Computed values

When monoclinic Y<sub>2</sub>InGaSe (space group Cm) is calculated with DFT-LDA (remark: doubtful: it includes the strain energy of another functional's geometry), the E<sub>mix</sub> (ref. Y<sub>2</sub>Ga<sub>2</sub>Se and Y<sub>2</sub>In<sub>2</sub>Se, both R-3m) is 14.67 meV/atom.